Calculated properties

HSE06 gives H_i near the SiO2/4H-SiC interface, polar (0001) and (000-1) faces (2.0 Å into the amorphous SiO2 from interface 2, the C face, (000-1), of 4H-SiC against SiO2, bonded to 1 O at charge +1, bonded to 1 C at charge -1) (remark: one site in one model; a metastable level; the H stays a proton, with its electrons on the stack's own atoms; this method missed its lab check) a (+1/0) charge transition level above the VBM of 4H-SiC of 1.46 eV, a +1/0 defect level measured down from the conduction-band bottom of 4H-SiC of 1.68 eV, a +1/0 trap level above the valence band edge of amorphous SiO2 of 3.73 eV and a CTL (+1/0) depth below the a-SiO2 CBM of 3.74 eV.